Calculated properties

formula, space group, system, theory, remark, ΔE_sub [eV]
Cu₂HgGeSe₂Te₂, No. 5, "Cl at the Te position, 1 in 8", MACE-MPA-0 (machine-learned potential), -, -0.36
antiperovskite Ti₃AlC, -, "Zn at the Al position, 1 in 8", PBEsol, -, 0.44
Cd₂Zn₃O₅, No. 44, "Ag at the Cd position, 1 in 6", HSE06, doubtful: it includes the strain energy of another functional's geometry, 3.22
MgHg₂Zn₂Te₅, No. 119, "Al at the Mg position, 1 in 5", r2SCAN+SOC, doubtful, 1.79
Rb2Ag2ZrS2Se2, C2, "Ti substituting for Zr, 1 in 4", LDA, doubtful: it includes the strain energy of another functional's geometry, 0.31
wurtzite-stannite MgCu₂SiS₄, -, "Re at the Cu position, 1 in 8", TM, doubtful: it includes the strain energy of another functional's geometry, 4.72
In₃AlP₂Sb₂, No. 6, "Cd at the In position (site 3 of 3), 1 in 12", r2SCAN, -, 0.48
Fr₂LuAgBr₆, No. 139, "S at the Br position, 1 in 18", r2SCAN, -, 2.62